Computed values

formula, case, method, remark, ΔBE(Hf 4f7/2) vs. the substrate peak [eV]
"hydroxylated monoclinic HfO2(-111), with 2.3 terminal OH and 2.3 bridging OH per nm²", "surface Hf atom (bonded to 7 O; 1.8 Å below the adsorbate-free surface's top heavy atom) beside reacted acetic acid (split into C2H3O2 (on Hf) and H (on O)), coverage 0.76 per nm²", PBEsol ΔSCF on r2SCAN+rVV10 geometries, "its lab check passed, but had no case like this; other products may be lower; less sure for a transition metal in a compound", 0.16